| compound | symmetry | system | method | surface energy [J m⁻²] |
|---|---|---|---|---|
| monoclinic magnesium metasilicate (100) surface | C2/m | 18.5 Å film | DFT (PBEsol) | 0.2 |